DFT results

| formula | case | method | remark | quadrupole coupling C_Q of ⁷¹Ga [MHz] | field-gradient asymmetry η |
|---|---|---|---|---|---|
| melt-quenched amorphous InGaZnO4 (quench rate 270 K/ps) | Ga atom (neighbours O at 1.83, 1.87, 1.89 and 1.91 Å; nearest metal In at 2.79 Å; 3.52 Å from the defect) at interstitial H (charge +1; as a hydroxyl; nearest metals In at 2.7 Å, Zn at 2.8 Å, In at 2.8 Å, In at 3.1 Å and In at 3.1 Å) | HSE06 on r2SCAN geometries | such values missed their lab check; a learned potential made the glass; includes a lasting rearrangement of the glass | 18.6 | 0.43 |